formula  symmetry  experiment  method  result
C13H12N4O2  P21/m  -  r2SCAN+rVV10 shifted to the HSE06 gap  index of refraction along b at a wavelength of 589 nm 1.54; refractive index at 589 nm in a direction 30° from the a axis 1.97; RI at 589 nm (35° from the c axis) 2.50
C13H8Cl2O  C2/c  -  r2SCAN+rVV10 shifted to the HSE06 gap  refractive index at 589 nm for light polarized along c 1.61; index of refraction along b at a wavelength of 589 nm 1.99; refractive index n at 589 nm for polarisation normal to (100) 2.15
AuI5Rb2  I4mm  -  r2SCAN+rVV10 shifted to the HSE06 gap  ordinary refractive index at 589 nm 0.63; refractive index at 589 nm for light polarized along c 1.93
CaCoO6Te  Cc  -  r2SCAN+U shifted to the HSE06 gap  RI at 589 nm (7° from the c axis) 2.08; index of refraction along b at a wavelength of 589 nm 2.30; refractive index (589 nm, nearly ⊥ bc plane) 2.35
BiCuS3  Pnma  -  r2SCAN shifted to the HSE06 gap  refractive index along the a axis at 589 nm 3.56; index of refraction along b at a wavelength of 589 nm 3.20; refractive index at 589 nm for light polarized along c 3.83
KLa(SO4)2·H2O  P3_221  KLa(SO4)2(H2O) (P21/c): refractive index 1.604 (single crystal, at 591 nm, greatest principal value, 298 K), refractive index 1.59 (single crystal, at 488 nm, middle principal value, 298 K)  r2SCAN shifted to the HSE06 gap  ordinary refractive index at 589 nm 1.56; refractive index at 589 nm for light polarized along c 1.60
C2H6MnO6P2  P-1  -  r2SCAN+rVV10 shifted to the HSE06 gap  real part of the refractive index at 589 nm with the electric field 37° off the b axis 1.62; RI at 589 nm (18° from the c axis) 1.63; refractive index at 589 nm in a direction 36° from the a axis 1.67
C19H11N3  P-1  -  r2SCAN+rVV10 shifted to the HSE06 gap  real part of the refractive index at 589 nm with the electric field 48° off the b axis 1.73; RI at 589 nm (22° from the c axis) 1.89; real part of the refractive index at 589 nm with the electric field 42° off the b axis 3.15
AgGeLiS4Sr  I-4  -  r2SCAN shifted to the HSE06 gap  ordinary refractive index at 589 nm 2.41; refractive index at 589 nm for light polarized along c 2.29
NaIn(TeO3)2  Pbca  -  r2SCAN shifted to the HSE06 gap  refractive index along the a axis at 589 nm 2.03; index of refraction along b at a wavelength of 589 nm 2.01; refractive index at 589 nm for light polarized along c 2.02
BiNa3Pm2Se6  C2/m  -  r2SCAN+rVV10 shifted to the HSE06 gap  refractive index at 589 nm normal to the ab plane 2.67; index of refraction along b at a wavelength of 589 nm 2.89; refractive index along the a axis at 589 nm 2.90
KCuAsO4  I-4  -  r2SCAN shifted to the HSE06 gap  ordinary refractive index at 589 nm 1.75; refractive index at 589 nm for light polarized along c 1.66